First-principles data

Within HSE06 with spin-orbit coupling, AgPdO$_{2}$ in P2/m is found to have an excess of the least direct gap over the band gap by HSE06 with spin-orbit coupling of 0.55 eV and a narrowing of HSE06's band gap by spin-orbit coupling of 0.00 eV. MnIr$_{3}$ in Pm$\bar{3}$m was studied in DFT-r2SCAN, where its density equals 18.83 g/cm³, its energy above competing phases equals 29 meV/atom, its cohesive energy equals 6.37 eV/atom and its states at Fermi level equals 0.95 per eV per atom.